Computed values

With rev-vdW-DF2, we obtain for CH2NH2 adsorbed on Ni/Si-terminated NiSi(010) (axes b < a < c) a smallest bond length between C of the adsorbate and Si of the surface of 1.95 Å, a smallest bond length between N of the adsorbate and Si of the surface of 1.98 Å, a r(C–H) within the adsorbate of 1.10 Å, a r(C–N) within the adsorbate of 1.50 Å and a longest N-H bond length in the adsorbate of 1.04 Å.
Calculations on a gold atom occupying a silicon lattice site (Au_Si) in β-Si₃N₄ (charge -2, spin 1/2, about C1 symmetry, nucleus: Si with 4 N at 1.66 to 1.75 Å, 3.17 Å from the atom with the most spin) with PBEsol on HSE06 geometries yield a net unpaired spin inside the atomic Voronoi polyhedron of 0.005 electrons.
With HSE06, we obtain for a vacancy of Ga next to a vacancy of P in zinc-blende GaP (F-43m) (charge -3, spin 1/2, about Cs symmetry, nucleus: P with 4 Ga at 2.35 to 2.39 Å, 2.39 Å from the atom with the most spin, mean of 2 alike) (remark: the isotropic part lacks core polarization) a ³¹P isotropic hyperfine interaction a_iso of 125 MHz and a ³¹P anisotropic hyperfine coupling constant b (A∥ = a + 2b) of 15.0 MHz.
With r2SCAN-D4//ωB97X-D3(BJ), we obtain for the EI fragmentation Rh(CO)₃(NO) + e⁻ → [NO]⁺ + Rh(CO)₃ + 2e⁻ (gas phase) (remark: not checked against measurements) a thermodynamic energy threshold E_thr at 0 K of 11.53 eV.
With PBE0-D3(BJ)//ωB97X-D3(BJ), we obtain for gaseous RhFCl2 (name: dichlorofluororhodium) (remark: not checked against measurements) a vertical ionization energy of 10.44 eV and a vertical electron affinity of 3.41 eV.
With r2SCAN+rVV10, we obtain for the originally bare (101̄0) face of wurtzite-type ZnO after uptake of 1.5 HF molecules per square nanometer (cell area 1.34 nm²) (remark: from a provisional projection) an average ICOHP of the F-Zn bonds for added F coordinated to 1 Zn of -2.08 eV and an average F–Zn ICOBI of added F atoms coordinated to 1 Zn of 0.25.
With RPBE//r2SCAN+rVV10, we obtain for the reaction O-H* + SiMe3(NMe2) → O-SiMe3* + HNMe2 (first ligand exchange) on amorphous SiO₂ with an areal OH density of 4.1 groups/nm² (surface supercell of 1.45 nm²) (remark: r2SCAN+rVV10 missed its lab check on barriers; a barrierless path may exist; a higher saddle may lie on the way; one patch of a glass that a learned potential made; the saddle covers only a later part of the step) a forward barrier from the beginning of the reaction path of 0.79 eV, a TS energy vs. separated reactants of 0.69 eV, a reverse activation energy from the adsorbed products of 1.23 eV and an overall barrier height, largest energy difference between any state and a later, higher one, counting desorption of 0.89 eV.
Calculations on N₂H₄* dissociation to 2 NH₂* on Ru(101̄5) with r2SCAN+rVV10//rev-vdW-DF2 (remark: the same calculation in rev-vdW-DF2 missed its lab check) yield an intrinsic activation energy of the surface step, from the adsorbed reactant of 0.39 eV and an ETS − E(gas-phase reactant) of -1.85 eV.
Calculations on a Zn atom (neighbours O at 1.89, 1.96, 1.97 and 1.98 Å; nearest metal In at 2.91 Å) in a-InGaZnO (In:Ga:Zn = 10:1:1) (no defects, quench #3) with HSE06 ΔSCF on r2SCAN geometries (remark: not checked against measurements; a learned potential made the glass) yield a Zn 2p core-level binding energy shift relative to the Zn average in the defect-free film of 0.00 eV.
With HISS + transition-state theory with a kT/h prefactor, we obtain for an O vacancy near the interface of monoclinic HfO2(001) on amorphous SiO2 (0.7 Å into the monoclinic HfO2 from interface 1, total charge +2, reaction: H in the O vacancy + H on a nearby anion → the vacancy + H2) (remark: one path at one site in one model; not checked against measurements) a log10 of the zero-point-energy-corrected forward reaction frequency in Hz (s⁻¹) at 125 °C of 0.2, a log10 of the zero-point-energy-corrected forward reaction frequency in Hz (s⁻¹) at 400 °C of 5.6, a log10 of the ZPE-corrected reverse rate constant in s⁻¹ at 125 °C of 8.5 and a log10 of the ZPE-corrected reverse rate constant in s⁻¹ at 400 °C of 10.6.
With PBEsol on HSE06+D3(BJ) geometries, we obtain for the mean line of the regular N atoms inside the h-BN in a stack of h-BN on monolayer WSe2 (remark: one small model of the interface) a std. dev. over atoms of the initial-state N 1s BE shift of 0.00 eV.
With RPBE//rev-vdW-DF2, we obtain for surface decomposition of CH₂C* to CHC* + H* on the Si termination of TaSi₂(101̄2) (remark: the surface itself rearranges) an intrinsic activation energy of the surface step, from the adsorbed reactant of 1.19 eV.
With r2SCAN+rVV10, we obtain for Nd-doped polar orthorhombic HfO₂ (Pca2₁) with Nd on 6.25% of cation sites and charge-compensating vacancies on 1.56% of O sites (biaxially strained (0%) (111) film, one Hf₃₀Nd₂O₆₃ special quasi-random supercell, monodomain state, direction 1 the long axis and direction 3 the polar axis, with P measured from fluorite) (remark: not checked against measurements) an elastic modulus C44 of 92 GPa, an elastic modulus C55 of 85 GPa and an elastic modulus C66 of 122 GPa.
Calculations on an O atom (bonded to 1 Ga and 2 Zn; 1.80 Å from the defect) at interstitial H (charge -1; as a hydroxyl; nearest metals Zn at 2.1 Å, Ga at 2.4 Å, In at 2.5 Å, Zn at 2.6 Å and Zn at 2.7 Å) in amorphous InGaZnO₄ with HSE06 on r2SCAN geometries (remark: such values missed their lab check; a learned potential made the glass; metals trap two of the electrons, and in HSE06 such forms are almost never as stable as charge +1; includes a lasting rearrangement of the glass) yield an oxygen-17 quadrupolar coupling C_Q of 5.23 MHz.
With RPBE//rev-vdW-DF2, we obtain for the reaction Al(CH3)Cl* → AlCl* + CH3* on Al-terminated RuAl(100) an intrinsic activation energy of the surface step, from the adsorbed reactant of 0.78 eV.
Calculations on the gas-phase reaction Rh(allyl)(chd) + NH3 → Rh(NH2)(chd) + propene (chd: 1,3-cyclohexadiene) with transition-state theory on r2SCAN-D4//PBE0-D3(BJ) (remark: not checked against measurements; the saddle lies below the separated products; the barrier from the reactants' complex may be much higher) yield a log10 k_eff (s⁻¹) per molecule at 100 Pa co-reactant pressure and 200 °C of -4.0, a log10 k_eff (s⁻¹) per molecule at 100 Pa co-reactant pressure and 300 °C of -2.8 and a log10 k_eff (s⁻¹) per molecule at 100 Pa co-reactant pressure and 400 °C of -2.0.